ordered MgIn0.5Ga0.5 in Fm-3m was studied in DFT (r2SCAN), where its intensity reflection coefficient at 450 nm equals 81 %, its intensity reflection coefficient at 550 nm equals 50 %, its intensity reflection coefficient at 633 nm equals 94 % and its intensity reflection coefficient at 650 nm equals 95 %.

Rh5AgZn6 in Immm was studied in DFT (r2SCAN), where its real part of the dielectric function at 633 nm equals -1.9 and its imaginary permittivity ε″ at 633 nm equals 19.

LaIrGe in Pnma was studied in DFT (r2SCAN), where its worst-axis ρ0λ equals 22.9 ×10⁻¹⁶ Ω m².

Within r2SCAN+rVV10, Y8AsTe3S3 in R-3m is found to have an average interband ε₂ between 800 and 2500 nm of 24.

TiRhIrCu in F-43m was studied in DFT (r2SCAN), where its Fermi-level density of states equals 0.83 per eV per atom.

Within DFT (r2SCAN), Sm3Si6N11 in P4bm is found to have a cell volume per atom of 12.2 Å³ per atom.

Within hybrid DFT (HSE06), PuGeON in Pmmn is found to have a calculated min. direct gap of 1.23 eV.

Within r2SCAN+rVV10, K2LaNpS4 in P2/m is found to have a nearest-neighbour bond length d(Np–S) of 2.84 Å, a nearest-neighbour bond length d(La–S) of 2.90 Å and a nearest-neighbour bond length d(K–S) of 3.19 Å.

Within r2SCAN+U, Ba3MnHf2O9 in P-3m1 is found to have a magnetic moment of 0.00 Bohr magnetons per atom.

Within DFT (r2SCAN), Mg2RhCu3 in R-3m is found to have an ωp of 5.34 eV, a r.m.s. Fermi speed of 6.28 ×10⁵ m/s, a product of resistivity and mean free path of 11.1 ×10⁻¹⁶ Ω m², a smallest principal plasma frequency of 4.97 eV, a maximum Drude plasma frequency of 5.52 eV and an electrical resistivity times electron mean free path (ρ·λ) for transport along the best axis of 10.5 ×10⁻¹⁶ Ω m².

Within DFT (r2SCAN), BaCu2CoSe4 in Ama2 is found to have a Vzz at the Ba nucleus of 5.83 ×10²¹ V/m², an electric field gradient asymmetry η at the barium nucleus of 0.54, a Ba quadrupolar coupling constant CQ (absolute value) of 33.3 MHz, a max. NQR freq. (Ba) of 17.4 MHz, a Vzz at the Cu nucleus of 2.43 ×10²¹ V/m² and an electric field gradient asymmetry η at the copper nucleus of 0.07.

Within r2SCAN+rVV10, La5Sn2OSe in P4/mmm is found to have a Vzz at the Sn nucleus of 0.84 ×10²¹ V/m², an electric field gradient asymmetry η at the tin nucleus of 0.00, a Vzz at the O nucleus of 6.18 ×10²¹ V/m², an electric field gradient asymmetry η at the oxygen nucleus of 0.00, an O quadrupolar coupling constant CQ (absolute value) of 3.82 MHz and a max. NQR freq. (O) of 1.15 MHz.